DFT results

Mo(110) (clean surface), ordered monolayer of the phosphonic acid C11H23O3P (R-PO(OH)2 → RPO3H* + ½ H2, R = undec-10-enyl), 1-molecule cell, 4.77 molecules/nm² / optB88-vdW on rev-vdW-DF2 geometries (remark: not checked against measurements) / reaction energy per molecule (from the uncoated surface and the gas, negative if favourable): -4.16 eV